DFT results

Calculations on gaseous CoBr3⁻ (quartet, anion of: cobalt tribromide) with ωB97X-D3(BJ) yield a cobalt–bromine distance (centre to ligand) of 2.357 Å and a Br–Co–Br interatomic angle of 120 degrees.